Simulation summary

GGA-PBEsol run on MnFe₃Ni₂ (space group C2/m, #12), (001) surface, film 10.4 angstroms in thickness (remark: doubtful) finished: mean distance to the nearest neighbour = 2.437 Å, distance between the film's outermost nuclei = 8.987 Å, shortest distance between two atoms = 2.423 Å
GGA-PBEsol run on Mn₂CoAl (space group P4mm, #99), nickel substitutional on cobalt (Ni_{Co}), 1 out of 8 (remark: doubtful) finished: substitution energy = 0.0 eV